| Compound | Space group | Case | Method | Remark | Result |
|---|---|---|---|---|---|
| LuBa2Cu3O6 (lutetium barium copper oxide) | P4/mmm, no. 123 | +2.4% [001] uniaxial strain | DFT-r2SCAN | - | mean lateral strain ε_lat -0.316 % |
| Zr2SiN4 | Pm | - | revTPSS | - | calculated energy band gap 2.0 eV |
| L10 NiPt | - | in the ferromagnetic phase | DFT-PBEsol | - | cell length a 2.682 angstrom; lattice parameter c 3.567 angstrom; mass per unit volume 16.43 g/cm³; mean distance to the closest neighbouring atom 2.603 angstrom |
| Hf3ZrO8 | Amm2 | - | DFT-PBEsol | - | calculated energy band gap 4.3 eV |
| Cr3Si-type Nb3Pt | - | at p = 4 GPa | DFT-PBEsol | - | near-Fermi-level density of states (DOS, window half-width ≈ 0.2 eV) 1.183 states/eV per atom |
| SrSc2ZrO6 (strontium scandium zirconium oxide) | Pmc2_1, no. 26 | - | rigid-ion Morse (force field) | without LO-TO splitting | top zone-centre optical mode 831 1/cm |
| In3GaP4 (indium gallium phosphide) | Pmmm, no. 47 | - | RPBE | - | volume 22 Å3/atom |
| trigonal GST | - | - | rev-vdW-DF2 | - | volume 30 Å3/atom |
| IrPtGeSi | Pm, no. 6 | +3% biaxial (001) strain at constant perpendicular cell length | BLYP | - | calculated energy band gap 0.0 eV |
| Co-Cu-Al compound CoCu3Al3 | R3m, no. 160 | (0001)-plane biaxial strain: +1.2% | EAM (force field) | doubtful: it relaxed to a cell whose proportions differ from the given one's by over 8% | volume 14 Å3/atom |
| Re2Se3Te | P3m1, no. 156 | - | DFT-PBE | - | total magnetic moment per atom 0.1 Bohr magnetons per atom |
| Sb2S3 | - | sheet | LAK | - | electron affinity (EA) 4.0 eV |
| Al4PAs2Sb | Pm, no. 6 | +0.8% [001] uniaxial strain | DFT-PBEsol | - | distance from As to its farthest first-shell neighbor 2.499 angstrom; mean lateral strain ε_lat -0.217 % |
| VCu2Ge (vanadium copper germanide) | P4/mmm, no. 123 | - | DFT (LDA) | - | near-Fermi-level density of states (DOS, window half-width ≈ 0.2 eV) 0.539 states/eV per atom; ⟨vF⟩ 3.223 10⁵ m/s |
| GeSb2S2Te2 | R3m, no. 160 | (0001)-plane biaxial strain: +3% | r²SCAN+rVV10 | - | harmonic mean of the directional hole effective masses 0.736 m0; total energy per atom referenced to zero strain 13.55 meV/atom; avg. in-plane stress (+ = tension) 2.613 GPa |
| Li4Cl3Br | Cmmm, no. 65 | uniaxial strain ∥ [100]: -3%, transverse dimensions constant | revPBE | without LO-TO splitting | top zone-centre optical mode 387 1/cm |